Computed values

(101)-oriented alpha-cristobalite SiO2 with a silanol number of 4.9 OH/nm2 (all single silanols), reaction O-AlMe2* + tBuOH → O-AlMe(OtBu)* + CH4 (co-reactant's ligand exchange; following O-H* + AlMe3 → O-AlMe2* + CH4; the grafted Al is bonded to one O and one OH of the surface), simulation box cross-sectional area: 1.63 nm2 by RPBE//r2SCAN+rVV10 (remark: r2SCAN+rVV10 missed its lab check on barriers) -> Ea (from the adsorbed state) 0.81 eV, barrier height measured from the separated reactants 0.51 eV, reverse barrier height measured from the adsorbed product state 1.35 eV
Si(100)-(2×1), with one F on each dimer atom, etch step (*Si)2(*SiF)SiF + HF(g) → (*Si)2SiF2 + *SiHF (HF breaking the Si-Si dimer bond; biaxially strained by +2%), 1.23 nm² cell by r2SCAN+rVV10 (remark: this method missed its lab check on barriers) -> energy barrier from the adsorbed reactants to the transition state 1.54 eV